{"compound": "AlGa5P6", "space_group": "P3m1", "system": "substitutional Zn on the Ga site (site 3 of 5), 1 in 15", "method": "DFT-PBEsol", "lattice constant a [Å]": 3.827, "lattice constant c [Å]": 19.00, "mean distance from the doped site to its 4 nearest neighbours [Å]": 2.343, "change in volume per atom [%]": -0.247}
{"compound": "B2 ZnLa", "system": "substitutional Al on the Zn site, 1 in 16", "method": "vdW-DF2", "remark": "doubtful: it includes the strain energy of another functional's geometry", "substitution energy [eV]": 0.19}
{"compound": "Hf5CN4", "space_group": "R-3m", "method": "DFT (LDA)", "density of states within about 0.4 eV of the Fermi level [states/eV per atom]": 0.266}
{"compound": "In2Ni", "space_group": "I4/mcm", "system": "substitutional Au on the Ni site, 1 in 8", "method": "DFT-PBEsol", "density of states within about 0.4 eV of the Fermi level [states/eV per atom]": 0.480}
{"compound": "monoclinic hafnium dioxide", "system": "substitutional N on the O site (4-fold site), 12.5% N", "method": "DFT-r2SCAN", "net spin moment of the cell [μB]": 1, "largest spin moment on one atom [μB]": 0.516}
{"compound": "InZrHf6N8", "space_group": "Fm-3m", "method": "DFT-PBE", "remark": "doubtful: it includes the strain energy of another functional's geometry", "energy of mixing from Hf3ZrN4 and Hf3InN4 in the Pm-3m structure [meV/atom]": 30.10}
{"compound": "Cu3AgCl4", "space_group": "P-43m", "method": "r2SCAN+D3(BJ)", "electron effective mass [electron masses]": 0.27}
{"compound": "CdPb2S2Se(10-10) surface", "space_group": "P-3m1", "system": "3.6 Å film", "method": "DFT-PBEsol", "theoretical band gap [eV]": 0.44}
{"compound": "hafnium orthosilicate(010) surface", "space_group": "Cmmm", "system": "9.8 Å film", "method": "HSE06@PBE", "theoretical band gap [eV]": 3.05, "experiment": "bulk HfSiO4 (amorphous): band gap 6.0 eV"}
{"compound": "LuLaN2(110) surface", "space_group": "P4/mmm", "system": "12.4 Å film", "method": "HSE03", "remark": "doubtful: the k-points may have missed a band edge, or a crossing of bands", "ionization energy [eV]": 2.72}
{"compound": "NbTaAsP(010) surface", "space_group": "Imm2", "system": "6.8 Å film", "method": "DFT-PBEsol", "surface energy [J/m²]": 2.70}
{"compound": "ZrTiSe4", "space_group": "P2/m", "system": "sheet, 4 layers", "method": "PBE+D3(BJ)", "mean distance to the nearest neighbour [Å]": 2.585, "height between the outermost atoms [Å]": 21.11, "mean spacing of the layers [Å]": 5.964}